Ag2ZrF7 (No. 15) by HSE06 -> calculated VBM–CBM gap 0.75 eV
TlSe-type TlInTe2 by AMSET without the carriers' screening of phonons (r²SCAN's bands fitted to HSE06's, with spin-orbit coupling) -> hole mobility at 600 K (AMSET) 16 cm²/(V s), peak thermoelectric power factor (PF) for holes calculated with AMSET at 600 K 3.6 μW/(cm K²), AMSET-predicted Seebeck coefficient α at nh = 10¹⁹ cm⁻³ and T = 600 K 298 μV/K, dimensionless figure of merit at 600 K, optimized over hole concentration, for an assumed phonon thermal conductivity 0.19, AMSET hole mobility along the second-best axis at 600 K 22 cm²/(V s), intrinsic hole–polar-phonon scattering rate at 600 K 238.0 per ps
InGeTe3 (P-31m) by HSE06 -> calculated smallest direct band-gap energy Eg,dir 1.28 eV, calculated SOC-corrected band gap 0.87 eV
TiSnO4 (Cmmm), no spin by r2SCAN -> ΔEf -2.57 eV atom⁻¹
HoFeC2 (No. 38) by r2SCAN (remark: 4f moments left out) -> maximum on-site magnetic moment 1.66 Bohr magnetons, μ_0M_s 0.00 T, abs(P(EF)) 0.00 %, lowest energy among non-FM spin configurations, referenced to FM -17 meV per magnetic atom
CuZnScTe3 (No. 12) by r2SCAN -> bulk elastic modulus 39 GPa
Zr2(PO4)2(SO4) (No. 7) by r2SCAN -> high-frequency dielectric constant ε∞ (r2SCAN) 2.90
MgZnTeS (No. 160) by DD-RSH-CAM with spin-orbit coupling -> offset of the lowest direct gap above the band gap calculated with DD-RSH-CAM 0.00 eV
ThCo2Al10 (No. 63) by r2SCAN -> bulk elastic modulus 119 GPa
ZrSnO4 (No. 65) by r2SCAN -> κL along a at 300 K (BTE, r2SCAN) 24.21 W m-1 K-1, lattice thermal conductivity along the b axis at 300 K (BTE, r2SCAN) 25.84 W m-1 K-1, phonon thermal conductivity along the c axis at 300 K from r2SCAN Boltzmann transport calculations 39.20 W m-1 K-1, cutoff MFP giving half of the total lattice thermal conductivity at 300 K by the BTE with the r2SCAN meta-GGA 63.1 nm, isotopically pure average lattice thermal conductivity at 300 K (r2SCAN, BTE) 30.60 W m-1 K-1, τ_4ph⁻¹/τ_tot⁻¹ for heat-carrying modes (r2SCAN-BTE, T = 300 K) 3.7 %
AgPd2Se3 (No. 164) by r2SCAN -> ΔEf -0.32 eV atom⁻¹
Fe5Co3 (No. 229) by r2SCAN -> calculated VBM–CBM gap 0.00 eV
BaLaInO4 (No. 29) by MPB, on r²SCAN with the gap of HSE06 -> minimum waveguide pitch (two guides, λ = 450 nm) 781 nm
AgMgGaTe3 (Cm) by Boltzmann equation in r²SCAN -> off-diagonal fraction κOD/κL at 300 K (BTE, r2SCAN) 3.00 %, ratio of κL in the most conductive direction to that in the least conductive at 300 K (Boltzmann transport, r²SCAN) 1.43, lattice thermal conductivity along the least conductive direction at 300 K (BTE, r2SCAN) 1.93 W m-1 K-1, mean relative phonon linewidth at 300 K (r2SCAN) 2.4 %, κl,avg at T = 300 K (r²SCAN) 2.22 W m-1 K-1
wurtzite-derived Mg2PN3(010) slab by r2SCAN -> surface energy σ 1.63 J m⁻²
MgTiIn2 (No. 123), wavelength: 633, thickness: 10 by PBEsol -> color coordinate b* 1, CIELAB chroma 2, fraction of incident solar radiation absorbed by a flat surface 46 %, visible light transmission (VLT) at 10 nm film thickness 22 %, energy width of the hyperbolic regime 0.00 eV, absolute reflectance anisotropy between polarizations at 633 nm 8 points